DFT results

Crystal, Space group, Case, Functional, Remark, Result
CuAlGeS4, I-4, "Cu vacancy, in the growth that favours it most", r²SCAN with HSE06 band edges, -, defect formation energy of the 0 charge state for EF at the valence band edge 1.23 eV; defect formation energy of the -1 charge state for EF at the valence band edge 1.47 eV
CaMgGe2O6, C2/c, "F on O's site, site 8f at 0.14 0.26 0.66, in the growth that favours it most", r²SCAN with HSE06 band edges, -, defect formation energy of the +1 charge state for EF at the valence band edge -2.31 eV; defect formation energy of the 0 charge state for EF at the valence band edge 1.96 eV; defect formation energy of the -1 charge state for EF at the valence band edge 5.83 eV
LiAuF4, C2/c, "Li vacancy, in the growth that favours it most", r²SCAN with HSE06 band edges, further charges may be stable, defect formation energy of the 0 charge state for EF at the valence band edge 0.96 eV; defect formation energy of the -1 charge state for EF at the valence band edge 2.63 eV
alpha-NaFeO2-type potassium bismuth disulfide, -, "Ni(Bi) center, at the defect's most favorable μ limit", r²SCAN+rVV10 with HSE06 band edges, further charges may be stable, defect formation energy of the -3 charge state for EF at the valence band edge 6.96 eV